DFT results

crystal & space group & case & method & computed band-gap energy [eV] \\
\hline
Mg2SnSiN4 & I-4 & +2% biaxial strain in the (001) plane, other dimensions held & HSE06@PBE & 3.11 \\
orthorhombic Cd₄Se₂STe & Pmm2 & uniaxial strain ε = -3% along [100] & HSE06@PBE & 0.92 \\